Calculated properties

The reaction C2H2(g) → C2H2* (addition to dangling bonds; one C atom bonds to each site) at two top atoms that surface each other across a trough (bare Si and bare Si) on otherwise H-saturated Si(110) (1.25 nm² cell) was studied in transition-state theory on HSE06-D3(BJ)//r2SCAN+rVV10 (remark: r2SCAN+rVV10 missed its lab check on barriers), where its log10 of the reaction rate per free site in s⁻¹ from the gas at 1 Torr and 600 °C equals 4.8, its log10 of the reaction rate per free site in s⁻¹ from the gas at 1 Torr and 800 °C equals 4.8 and its lg(k/s⁻¹), adsorbed state → TS, at 400 °C equals 11.5.

Within r2SCAN+rVV10, pristine GaN(10-10) after adsorption of 1.0 HF/nm² (0.99 nm² cell) is found to have a broken back-bond count per simulation cell of 0.0.

Within r2SCAN-D4//PBE0-D3(BJ), the gas-phase reaction Al(acac)I2 → Al(CH3)I2 + CH3C(O)CHCO (acac: acetylacetonate) (remark: not checked against measurements) is found to have a 298 K enthalpy of reaction of 352.1 kJ mol⁻¹.

Within HSE06 on r2SCAN+rVV10 geometries, orthorhombic antipolar ZrO2 (space group No. 61, Pbca) containing gallium on 6.25% and tantalum on 6.25% of its cation sites (stress-free, one quasi-random Zr28Ga2Ta2O64 cell) (remark: not checked against measurements) is found to have a calculated band gap (counting any defect levels) of 5.2 eV.

Within r2SCAN with HSE06 band edges, a lanthanum-for-gallium substitution (La(Ga)) in monoclinic ordered Ga0.125Al0.875N in Cm, No. 8 (an ordered alloy, with the pure elements as reservoirs) (remark: not converged with the cell's size; not checked against measurements) is found to have an E_form (E_F at midgap) of 1.58 eV and a favoured charge state with the Fermi energy at the middle of the band gap of 0.00 e.

Within scalar-relativistic ωB97M-V, an isolated pair of neutral Br and Kr atoms (lowest electronic state found, relative to the separate atoms) (remark: not checked against measurements) is found to have an E_int at R = 0.3 Å of 8097.5 eV, an E_int at R = 0.35 Å of 5474.1 eV, an E_int at R = 0.4 Å of 3808.8 eV, an E_int at R = 0.45 Å of 2721.1 eV, an E_int at R = 0.5 Å of 2015.2 eV and an E_int at R = 0.6 Å of 1124.0 eV.

the Al_Si substitutional defect at the coincidence-site-lattice interface of Si-terminated CoSi2(111) with β-phase Si3N4(0001) (one solute atom per 0.49 nm², matched at 4:1 surface cells, rotated by 0°, Si3N4 strained by -1.2% and -1.2%) was studied in DFT (r2SCAN) (remark: not checked against measurements; an idealized interface, with no sites tried inside the Si3N4), where its ΔE_seg for the lowest-energy segregation site, bulk CoSi2 substitutional reference (negative = attractive) equals -0.34 eV.

The reaction benzotriazole → C6H4N3* + H* (by N-H scission) on non-crystalline HfO2 with 6.7 surface OH groups per square nanometer (1.19 nm² cell) was studied in rev-vdW-DF2//r2SCAN+rVV10 (remark: not checked against measurements; one patch of a glass that a learned potential made), where its ΔE_rxn (separated reactants → adsorbed products) equals -1.28 eV.

Within r2SCAN-D4//ωB97X-D3(BJ), the gas-phase dissociation Ga(NMe2)2 → Ga(NMe2) + NMe2 (remark: not checked against measurements) is found to have an energy required to break the bond at T = 0 K of 1.04 eV.

Mo-substitutional Ru in freestanding ML 2H-MoTe2 was studied in hybrid DFT (HSE06) (remark: such values missed their lab check), where its double donor level (+2/+1) above E_v equals -0.22 eV, its double donor level (+2/+1) below E_c equals 1.79 eV, its vacuum-referenced (+2/+1) charge transition level equals -5.44 eV, its donor level (+1/0) above E_v equals 0.50 eV, its donor level (+1/0) below E_c equals 1.07 eV and its vacuum-referenced (+1/0) charge transition level equals -4.71 eV.

Within DFT (r2SCAN), hexagonal ruthenium metal in P6_3/mmc, No. 194 (in biaxial tension in (10-10), equal strains in the plane, free along its normal) is found to have a lowest normal-mode frequency of a small supercell at biaxial strain ε = 4% (centre-of-mass translations omitted, negative for an unstable mode) of 2.55 THz.

the gas-phase dissociation Si(O)H → SiH + O was studied in r2SCAN-D4//ωB97X-D3(BJ) (remark: not checked against measurements), where its energy required to break the bond at T = 0 K equals 6.23 eV.

A Ti atom (bonded to 1 O at 1.89 Å and 6 N at 2.07 to 2.33 Å; bonded to the added O; 2.1 Å into the electrode from the electrode's outer plane) at interstitial O (3.2 Å into the electrode from the electrode's outer plane) in a stack of TiN(001)/a-HfO2/TiN(001) stack was studied in PBEsol ΔSCF on r2SCAN geometries (remark: atoms' shifts narrowly missed their lab check; one small model of the interface; the stack has a lower, rebuilt form), where its Ti 2p BE shift vs. the same atom without the defect equals 0.27 eV, its Ti 2p ΔBE, initial-state part (with defect minus without, same atom) equals 0.22 eV and its final-state (screening) contribution to the Ti 2p binding energy shift relative to the same atom in the defect-free structure equals 0.05 eV.

The etch step (*O)SiF3 + HCl(g) → *OH + SiClF3(g) (HCl breaking the last Si-O back bond; once the site has reacted with 1 HF) on amorphous SiO2 with a surface F coverage of 4.1 nm⁻² (at the Si that starts bonded to F at 1.56, F at 1.57, F at 1.57 and O at 1.61 Å, whose 1.61 Å bond breaks, 1.45 nm² cell) was studied in HSE06-D3(BJ)//r2SCAN+rVV10 (remark: one edge is a state of the slab's back; one patch of a glass that a learned potential made; one site of one small amorphous model; the surface is metastable, as it has a lower form), where its slab LUMO energy vs. vacuum after reaction, with any gas-phase product removed equals -2.33 eV.

the Mo–Ta pair (neutral atoms, isolated) (lowest electronic state found, head-on collision, by centre-of-mass energy) was studied in scalar-relativistic r2SCAN (remark: not checked against measurements), where its distance of closest approach at 300 eV equals 0.932 Å, its distance of closest approach at 1000 eV equals 0.706 Å and its distance of closest approach at 3000 eV equals 0.521 Å.

An O atom (bonded to 1 In and 2 Ga at 1.82 to 2.12 Å) in non-crystalline In-Ga oxide of metal composition In:Ga = 1:1 (defect-free, quenched sample 4) was studied in HSE06 on r2SCAN geometries (remark: such values missed their lab check; a learned potential made the glass), where its NQCC C_Q for ¹⁷O equals 5.36 MHz.

Al/Ir-terminated IrAl(110) with adsorbed CHCC was studied in rev-vdW-DF2 (remark: this method missed its lab check), where its ΔE_form (ref. CH4(g) and H2(g)) equals 5.20 eV.

one Na atom on free-standing monolayer 1T-PtS2 with one S vacancy in the upper face was studied in HSE06+rVV10 on r2SCAN+rVV10 geometries (remark: not checked against measurements), where its permeation barrier through the sheet from the upper side, relative to the adsorption site where the atom lands equals 3.42 eV and its permeation barrier through the sheet from the lower side, relative to the adsorption site where the atom lands equals 3.31 eV.

The ruthenium interstitial (Ru(i)) in gallium antimonide was studied in hybrid DFT (HSE06) (remark: a lower state may be missing; this method missed its lab check), where its sole stable charge state equals 0.00 e.

The reaction O-H* + O-SiH2(NEt2)* → (O)2SiH2* + HNEt2 (later ligand exchange; following O-H* + SiH2(NEt2)2 → O-SiH2(NEt2)* + HNEt2; the grafted Si is bonded to one O of the surface) on hydroxylated alpha-Al2O3 (0001) surface with 15.3 bridging OH groups per square nanometre (1.37 nm² cell) was studied in HSE06-D3(BJ)//r2SCAN+rVV10 (remark: r2SCAN+rVV10 missed its lab check on barriers; a higher saddle may lie on the way), where its activation energy E_a equals 0.81 eV and its reverse barrier height with respect to the products in their adsorbed state equals 0.32 eV.

Within r2SCAN+rVV10, a Pca2_1 ZrO2 (101) slab in vacuum (8 cation layers) (polar axis c, with 1 H2O taken up on each face per 37 Å² cell) (remark: not checked against measurements; only metastable; rough) is found to have a triplet energy relative to the singlet of 4.4 eV.

Si substituting for Ru at the Σ3 (112)[1-10] symmetric tilt grain boundary in RuAl with the CsCl structure (substituting on the most compressed Ru site, one solute atom per 0.87 nm²) was studied in DFT (r2SCAN) (remark: not checked against measurements; the host has moments that may be an artifact), where its impurity segregation energy with respect to a substitutional lattice site in bulk RuAl (negative if bound) equals 0.38 eV.

Pd5SnSi in P4/mmm (r2SCAN structure) was studied in DFT (PBEsol), where its specific Sharvin conductance, (001) plane equals 0.264 ×10¹⁵ S/m², its specific Sharvin conductance, (100) plane equals 0.224 ×10¹⁵ S/m², its specific Sharvin conductance, (110) plane equals 0.235 ×10¹⁵ S/m², its specific Sharvin conductance, (101) plane equals 0.234 ×10¹⁵ S/m² and its specific Sharvin conductance, (111) plane equals 0.231 ×10¹⁵ S/m².

the gas-phase reaction NbOF3 → NbOF2 + F was studied in a collision-limit estimate on r2SCAN-D4//PBE0-D3(BJ) (remark: not checked against measurements), where its log10 k_∞ (s⁻¹), upper bound, 200 °C equals -49.6, its log10 k_∞ (s⁻¹), upper bound, 300 °C equals -37.8 and its log10 k_∞ (s⁻¹), upper bound, 400 °C equals -29.6.

Within optB86b-vdW on r2SCAN geometries, vacancy-mediated migration of nickel in tetragonal dititanium nitride in P4_2/mnm, No. 136 (on Ti's site, paired with a vacancy of Ti, rich limits set by the pure elements or spontaneous vacancies, ignoring other compounds) (remark: the same calculation in r2SCAN missed its lab check; diffusion in real samples may be far faster) is found to have an activation energy for diffusion including vacancy formation in the titanium-rich limit of 5.68 eV and an activation energy for diffusion including vacancy formation in the nitrogen-rich limit of 3.51 eV.

Within r2SCAN + Boltzmann transport, body-centered cubic lithium metal is found to have an intrinsic (phonon-limited) resistivity ρ at 295 K of 9.87 μΩ-cm, an intrinsic (phonon-limited) resistivity ρ at 373 K of 12.8 μΩ-cm and an intrinsic (phonon-limited) resistivity ρ at 673 K of 23.6 μΩ-cm.

MoI4/SiCl4/H2 thermal ALD of MoSi2 (dosed in that order) on Si-terminated t-MoSi2(112) (t = tetragonal) (doses: 10 Pa for 2 s then 100 Pa for 10 s then 100 Pa for 10 s, with 5 s purges) was studied in a mean-field microkinetic model on RPBE//rev-vdW-DF2 (worse than guessing on published processes) (remark: this model missed its lab check; growth from the precursor alone may be false; no growth of MoSi2; that may be false, as this functional puts deposition too far uphill), where its net Mo atom uptake per ALD cycle at 100 °C equals 0.00 atoms/nm², its net Si atom uptake per ALD cycle at 100 °C equals 0.00 atoms/nm², its net Mo atom uptake per ALD cycle at 200 °C equals 0.00 atoms/nm² and its net Si atom uptake per ALD cycle at 200 °C equals 0.00 atoms/nm².

cubic hafnium dodecaboride in Fm-3m, No. 225 was studied in rev-vdW-DF2 (remark: not checked against measurements), where its ΔH_f(298 K), harmonic approximation equals -0.201 eV/atom.

*SiHCl2 → *SiHCl + *Cl on C54-TiSi2(111) (Si-terminated) was studied in r2SCAN+rVV10//rev-vdW-DF2 (remark: not checked against measurements), where its energy of reaction with all species adsorbed separately equals -0.09 eV.

Within r2SCAN+rVV10, perovskite-phase CaTiO3 with Sn occupying 5 of the Ti sites in 8 formula units (one quasi-random cell, stress-free, space group P1) (remark: not checked against measurements) is found to have an average length of the bonds to calcium of 2.441 Å, a shortest Ca–ligand distance of 2.301 Å, an effective CN of Ca atoms of 6.9, a maximum Ca displacement from the ideal position of 0.36 Å, an average length of the bonds to titanium of 1.958 Å and a shortest Ti–ligand distance of 1.874 Å.

Within r2SCAN ΔSCF, an O atom (neighbours Ga at 1.89 Å (which has 4 O), Ga at 1.97 Å (4 O), In at 2.16 Å (4 O); 2.27 Å from the defect) at an O vacancy (charge +2; the missing O was bonded to 2 In and 1 Ga; nearest metals Ga at 2.1 Å, In at 2.4 Å, In at 2.8 Å, Ga at 3.5 Å and In at 3.8 Å) in melt-quenched amorphous InGaZnO4 (quench rate 270 K/ps) (remark: not checked against measurements; a learned potential made the glass; includes a lasting rearrangement of the glass; without the cell's charged background, about 0.2 eV higher per unit of positive charge) is found to have a ΔE_B(O 1s) with respect to the pristine-film O average of 1.09 eV.

Within HISS, a N3≡Ga• dangling bond near the SiO2/Al0.25Ga0.75N polar-face interfaces (0.6 Å into the Al0.25Ga0.75N from interface 1, the metal face, (0001), of Al0.25Ga0.75N against SiO2, total charge +1, reaction: Ga-H + H on an anion → bare Ga + H2) (remark: one path at one site in one model; not checked against measurements) is found to have an E_TS relative to isolated DB⁰ + H2(g) + h⁺ at the Al0.25Ga0.75N VBM of -3.30 eV and an energy of the final state with respect to the bare neutral dangling bond, a free H2 molecule and a hole at the Al0.25Ga0.75N valence band maximum of -3.54 eV.